DFT-PBEsol run on ScInTe2 in R3m finished: formation energy from the elements = -0.8 eV per atom
MACE-MPA-0+D3(BJ) (machine-learned potential) run on CsKCeI5Br in Cm, 2/2 SL finished: volume per atom = 43 Å³/atom
r²SCAN+rVV10 run on Pb2Sn2TeSSe2 in Cm, 2/2 SL finished: formation energy from the elements = -0.5 eV per atom
DFT-r2SCAN run on CoCuAuNi2 in P4mm, 1/1 SL finished: calculated band gap = 0.0 eV